According to rev-vdW-DF2, GeCl2 (germanous chloride) (Pnma) has a formation energy of -0.95 eV/atom.

According to r2SCAN, CsLuHgTe3 (Cmcm) has a formation energy of -1.13 eV/atom.

At the r2SCAN level, Mg6Ti8Nb4N17 (I41/a) (no spin) shows a formation energy of -1.50 eV/atom.

At the r2SCAN level, ZnMnF6 (R-3) shows a formation energy of -2.66 eV/atom.

At the r2SCAN level, Ba7Cu3H17 (P63mc) shows a formation energy of -0.52 eV/atom.

According to r2SCAN, Nb3MnP4 (P-3m1) has a formation energy of -0.94 eV/atom.

At the rev-vdW-DF2 level, TiGeI6 (R-3) shows a formation energy of -0.54 eV/atom.

At the r2SCAN+rVV10 level, UNbO4(OH)2 (P2_1/c) shows a formation energy of -2.52 eV/atom.

According to PBE, Ac3Pd4Bi (P-6) has a formation energy of -0.79 eV/atom.

At the r2SCAN+U level, NiScF6 (C2) shows a formation energy of -3.01 eV/atom.

At the r2SCAN+rVV10 level, RbYHgS3 (Cmcm) shows a formation energy of -1.50 eV/atom.

At the r2SCAN level, La2Th3P5 (I4/mmm) shows a formation energy of -1.78 eV/atom.